Calculated properties

Task: estimate the r²SCAN result for an O atom (bonded to 1 In and 3 Zn; 3.95 Å from the defect) at interstitial H (charge +1; as a hydroxyl; nearest metals Zn at 2.5 Å, In at 2.6 Å, Zn at 2.6 Å, Zn at 2.6 Å and In at 3.0 Å) in amorphous In-Zn oxide (In:Zn = 1:2) (remark: not checked against measurements; a learned potential made the glass; includes a lasting rearrangement of the glass; without the cell's charged background, about 0.2 eV higher per unit of positive charge; with the core hole its sign may differ).
Answer: O 1s binding energy shift in the initial-state approximation, relative to the O mean in the pristine film 0.09 eV and initial-state contribution to the O 1s binding energy shift, referenced to the same atom with no defect present 0.12 eV

Task: estimate the result of a mean-field microkinetic model on RPBE//rev-vdW-DF2 (worse than guessing on published processes) for thermal ALD of NiSi on Ni/Si-terminated NiSi(010) (axes b < a < c) from NiCp(NO), then SiH4, then H2 (doses: 10 Pa for 2 s then 100 Pa for 10 s then 100 Pa for 10 s, with 5 s purges) (remark: this model missed its lab check; growth from the precursor alone may be false; the model has no sink for the precursor's carbon, so any that stays limits growth; saturation is unsure, as dense layers rebuild the surface; self-limited growth, off the film's composition, with solid SiO2 favoured).
Answer: net Ni loading per cycle at T = 400 °C 0.25 atoms/nm² and net Si loading per cycle at T = 400 °C 0.50 atoms/nm²

Task: estimate the RPBE//rev-vdW-DF2 result for the reaction CH2CHCHCH2* → CH2CHCHCH* + H* on Ir(100) (remark: not checked against measurements).
Answer: reaction energy relative to isolated adsorbed species, without coadsorbate interactions -0.17 eV

Task: estimate the rev-vdW-DF2//r²SCAN+rVV10 result for the ligand transfer F* + Hacac → acac* + HF, which hands acac to a top Sn atom (originally bonded to 5 O and 1 F) on surface-fluorinated rutile-type SnO2(110) with an areal F density of 9.3 nm⁻² (1.29 nm^2 surface supercell) (remark: not checked against measurements; sensitive to the slab's thickness).
Answer: ΔE_rxn (separated reactants → separated products, lowest-energy surface configuration found) 0.17 eV

Task: estimate the r²SCAN result for the Hf_Al–Y_Al center in alpha-aluminum(III) oxide (defect charge of +1) (remark: such values missed their lab check).
Answer: initial-state O 1s core-level binding-energy shift relative to the perfect crystal, averaged over 3 atoms 1.6 Å from the defect center 0.49 eV, initial-state O 1s core-level binding-energy shift relative to the perfect crystal, averaged over 3 atoms 2.8 Å from the defect center 0.07 eV, initial-state O 1s core-level binding-energy shift relative to the perfect crystal, averaged over 3 atoms 3.0 Å from the defect center 0.77 eV and initial-state O 1s core-level binding-energy shift relative to the perfect crystal, averaged over 3 atoms 4.4 Å from the defect center 0.51 eV

Q: What does HSE06 on r²SCAN+rVV10 geometries give for non-polar orthorhombic (Pbcn) HfO2 with Mg on 3.12% of the cation sites and Mo on 3.12% of the cation sites (stress-free, one quasi-random Hf30MgMoO64 cell) (remark: not checked against measurements)?
A: The ΔE_HOMO relative to the polar Pca2_1 phase, aligned at the anions is -0.33 eV and the conduction-band offset relative to the polar Pca21 phase (anion-aligned) is 0.23 eV.

Q: What does r²SCAN+rVV10 give for an adatom of Mg on free-standing monolayer 2H-MoTe2 (remark: such values missed their lab check)?
A: The ε(+1/0) − Ev is 0.58 eV, the Ec − ε(+1/0) is 0.59 eV and the ε(+1/0) − E_vac is -4.50 eV.

Task: estimate the r²SCAN+rVV10//rev-vdW-DF2 result for the surface reaction AlCl3(ads) → AlCl2(ads) + Cl(ads) on Al/Ir-terminated IrAl(110) initially covered with 9.8 F adatoms per nm² (cell cross-section 1.02 nm^2) (remark: the same calculation in rev-vdW-DF2 missed its lab check on clean surfaces' barriers; the layer has a lower arrangement that the search missed; the surface itself rearranges; counts from the reactant's rearranged layer; the search may have missed a lower arrangement of the layer; may include a further rebuilding of the surface; it binds differently on the clean surface; the clean surface's value is doubtful).
Answer: ETS(covered) − ETS(clean), both relative to the gas phase -0.39 eV

Task: estimate the transition-state theory on rev-vdW-DF2 with r²SCAN+rVV10's prefactor result for an individual Mg adatom on the (2×1) reconstruction of Ge(100) with all dimer atoms singly H-terminated (remark: the same calculation in r2SCAN+rVV10 missed its lab check on barriers; only a scale, as the barrier is under 3 kT).
Answer: jump rate per path along the easiest diffusion direction at 250 °C 2.2e+11 s⁻¹ and jump rate per path along the easiest diffusion direction at 400 °C 4.1e+11 s⁻¹

Q: What does HSE06+D3(BJ)//r²SCAN+rVV10 give for a 6-atom Mg cluster on hydroxylated monoclinic HfO2(-111), with 2.3 terminal OH and 2.3 bridging OH per nm² (not reacted with the substrate) (remark: the same calculation in r2SCAN+rVV10 missed its lab check; the flat form isn't level)?
A: The energy change on going from the flat-lying to the heaped or upright form is -0.27 eV.

Task: estimate the LAK on r²SCAN geometries result for an O atom (bonded to 4 In; 2.95 Å from the defect) at an O vacancy (charge 0; the missing O was bonded to 4 In; nearest metals In at 1.8 Å, In at 1.9 Å, In at 1.9 Å, In at 3.6 Å and In at 3.7 Å) in non-crystalline In–Ga–Zn oxide with [In]:[Ga]:[Zn] = 5:1:3 (remark: such values missed their lab check; a learned potential made the glass).
Answer: ¹⁷O quadrupolar coupling constant C_Q 3.21 MHz

Q: What does GGA-PBEsol give for an isolated Na adatom on F-covered Si(111) (F bound 1:1 to the top-layer Si atoms) (remark: the same calculation in r2SCAN+rVV10 missed its lab check on metal adatoms; an idealized termination)?
A: The energy of adsorption from the free atom (negative for stable adsorption) is -2.434 eV.